Q: What does DFT (PBEsol) give for the band of the bend of OH bonded to Si (mixed with the Si-O stretch of OH bonded to Si; motion of the slab's own bonds; one mode per cell) at the reacting site before the step O-H* + Si(nPr)Cl3 → O-Si(nPr)Cl2* + HCl on α-cristobalite SiO2(101) with 4.9 single silanols per nm² (1.6 nm² cell) (remark: not checked against measurements)?
A: The IR intensity per cell with the field normal to the surface is 11 km/mol.